r²SCAN+rVV10 run on Ti6Fe2Co3Ir in I4mm (remark: doubtful: it includes the strain energy of another functional's geometry) finished: energy of mixing from Ti3FeIr2 and Ti3FeCo2 in the P4/mmm structure = -28.15 meV/atom
r²SCAN run on Ti3FeCoIr in I4/mmm (remark: doubtful: the reference from which the result counts may be unsound) finished: energy of mixing from Ti3FeIr2 and Ti3FeCo2 in the P4/mmm structure = -60.08 meV/atom